First-principles data

DFT (PBEsol) gives the Sc₃Ru₂Ga (110) surface (P4/mmm) (9.1 Å film) a work function of 4.06 eV.

hybrid DFT (HSE06) gives the ZrNb₂WN₄ (112̄0) surface (P3m1) (7.4 Å film) (remark: doubtful: it includes the strain energy of another functional's geometry) a surface energy of 2.33 J/m2.

DFT (r2SCAN) predicts that a neutral Pt-site vacancy in BaPtIn₅ (P4/mmm) (28-atom cell, from the pure elements) has a defect formation energy of 2.56 eV.

DFT (PBEsol) gives Ag substituting for Mg in MgTa2O6 (P42/mnm) (1 in 4) (remark: doubtful) a substitution energy of 6.58 eV.

optPBE-vdW predicts that FeCo₈ (I4/mmm) has a computed band gap of 0.00 eV.

PET-OMat-S (machine-learned potential) gives the (010) surface of Ag2HgSiSeTe3 (Cm) (8.8 Å film) a surface energy of 0.21 J/m2.

hybrid DFT (HSE06) gives a (001) film of Co₅Ni₂ (about 11 Å thick ({210} on the underlying cubic axes), with Fe for the outermost Co) a computed band gap of 0.00 eV.

hybrid DFT (HSE06) gives a H-on-O substitution in delafossite LaCuO₂ (1 in 16) (remark: doubtful) a net spin moment of the cell of 0.250 μB and a largest spin moment on one atom of 0.011 μB.